DFT results

[r2SCAN meta-GGA] H segregated at the fcc Cu Σ5 (210)[001] symmetric tilt GB, interstitial, 7.0 solute atoms per nm²: closest H-Cu approach = 1.79 Å, Bader charge of the H solute = -0.29 e, additional expansion perpendicular to the boundary plane vs. the clean boundary = 0.19 Å